## β-Si3N4, P_N center, N sublattice position coordinated by 3 Si atoms, mean separation 1.73 Å, total spin magnetization 0 μB (charge state +2), 1 μB (charge state +1)
HSE06 + one-dimensional multiphonon theory results
remark: one charge is never the lowest (negative U); other routes probably dominate; depends on where the coupling is taken; such values missed their lab check badly, and real capture can be far faster
σn(T = 300 K) for direct multiphonon capture of an electron at a defect of charge +2: 8.1e-21 cm²
σn(T = 150 K) for direct multiphonon capture of an electron at a defect of charge +2: 1e-20 cm²
σn(T = 450 K) for direct multiphonon capture of an electron at a defect of charge +2: 1.2e-20 cm²
Cn (300 K, direct multiphonon capture, defect charge q = +2 before capture): 1.1e-13 cm³/s
Eσ for electron capture near 300 K, initial charge state q = +2: 0.01 eV

## gas-phase dissociative electron attachment e⁻ + ZrCl2(OEt) → ZrCl2 + OEt⁻
B2GP-PLYP-D3(BJ)//ωB97X-D3(BJ) results
remark: not checked against measurements
0 K thermochemical threshold energy: 3.77 eV

## the reaction Ti(CH3)(NH2)Cl3* → Ti(CH3)Cl3* + NH2* on N/Ti-terminated TiN(100)
rev-vdW-DF2 results
remark: this method missed its lab check
intrinsic activation energy of the surface step, from the adsorbed reactant: 1.15 eV

## gaseous Rh(iPr-amd)(CO)2⁻, doublet, anion of: dicarbonyl(N,N'-diisopropylacetamidinato)rhodium
ωB97X-D3(BJ) results
vibrational zero-point energy: 7.040 eV

## m-ZrO2(-111) hydroxylated with 4.5 bridging OH nm⁻², inhibitor layer of pyridine (bound by pyridine → pyridine*), A = 1.33 nm², θ = 0.8 molecules nm⁻²
transition-state theory on r²SCAN+rVV10 results
remark: this method missed its lab check on layers' densities and losses; this layer may not form
log10 of the rate coefficient for molecular desorption in s⁻¹ at 150 °C: 4.3
log10 of the rate coefficient for molecular desorption in s⁻¹ at 250 °C: 6.8
log10 of the rate coefficient for molecular desorption in s⁻¹ at 350 °C: 8.4
log10 of the rate coefficient for molecular desorption in s⁻¹ at 450 °C: 9.5

## formation of the CF3CHO⁺/H⁻ ion pair in electron collisions with free OCH2CF3 molecules, parent molecule: 2,2,2-trifluoroethoxyl radical
ωB97M-V//ωB97X-D3(BJ) results
remark: not checked against measurements
0 K thermochemical threshold energy: 11.31 eV

## GaAs (No. 216), sheared along [100] on (001), cell otherwise free to relax
r²SCAN results
relative volume change at 35% shear strain: -1.7 %

## one W atom on free-standing monolayer 1H-MoS2 with two S vacancies, one in each face and as close as they can be, at 4% biaxial tension, where it lands, in a periodic sheet of 79 atoms
HSE06+rVV10 on r²SCAN+rVV10 geometries results
highest occupied level relative to vacuum on the atom side: -5.91 eV
LUMO energy referenced to vacuum at the atom-bearing face: -4.97 eV

## isolated neutral Se–W atom pair, most stable electronic state found, E = 0 for the dissociated atoms
scalar-relativistic Hartree-Fock results
remark: not checked against measurements
E_int at R = 0.8 Å: 511.8 eV
E_int at R = 0.9 Å: 317.2 eV

## SiO2 in a low-density amorphous state, one NH3 molecule
PBE0-D3(BJ) on r²SCAN+rVV10 geometries results
remark: not checked against measurements; the glass is a bond-switching model
median lowest-site insertion energy E_ins (5 cells, free-gas reference, negative = bound): -0.75 eV

## Ru2Si (No. 62), C_i center
r²SCAN + defect scattering theory results
remark: not checked against measurements
orientationally averaged specific residual resistivity (dilute limit): 23.0 μΩ cm per at.%
a-axis residual resistivity per atomic percent in the dilute limit: 30.6 μΩ cm per at.%
b-axis residual resistivity per atomic percent in the dilute limit: 11.9 μΩ cm per at.%
residual resistivity increase per at.% of defects along [001], dilute limit: 26.6 μΩ cm per at.%

## Si–Ge bond cleavage in SiF3-GeH3 (a cluster model of SiGe) by OH⁻ in aqueous solution, associative pathway, 3 additional explicit waters, etchant concentration 1 mol/L
PBE0-D3(BJ)/SMD//B3LYP-D4 results
remark: this method missed its lab check; ωB97M-V's barriers for Ge and SiGe are far above those from measured etch rates
Gibbs free energy barrier at 25 °C (largest rise from the reactants or any preceding minimum): 50.6 kJ mol⁻¹
lg(k/s⁻¹) per bond from Eyring theory at 25 °C and c(etchant) = 1 mol/L: 3.9